Computed values

Nb6RhPd [Pm-3] by r²SCAN => plasma frequency 2.72 eV, rms Fermi velocity 2.41 ×10⁵ m/s, resistivity times mean free path 18.2 ×10⁻¹⁶ Ω m²
Sc2ZrCu9 [R-3m] by r²SCAN => plasma frequency 3.76 eV, rms Fermi velocity 3.12 ×10⁵ m/s, resistivity times mean free path 11.7 ×10⁻¹⁶ Ω m², lowest plasma frequency 3.74 eV, highest plasma frequency 3.77 eV, resistivity times mean free path along best axis 11.1 ×10⁻¹⁶ Ω m²
CuNiSi [#11] by r²SCAN => plasma frequency 5.93 eV, rms Fermi velocity 6.53 ×10⁵ m/s, resistivity times mean free path 9.80 ×10⁻¹⁶ Ω m², lowest plasma frequency 5.23 eV, highest plasma frequency 6.46 eV, resistivity times mean free path along best axis 8.83 ×10⁻¹⁶ Ω m²
Cu$_{2}$La$_{2}$Rh$_{5}$Sb [#127] by r²SCAN => plasma frequency 3.02 eV, rms Fermi velocity 2.93 ×10⁵ m/s, resistivity times mean free path 17.9 ×10⁻¹⁶ Ω m², lowest plasma frequency 2.63 eV, highest plasma frequency 3.67 eV, resistivity times mean free path along best axis 12.9 ×10⁻¹⁶ Ω m²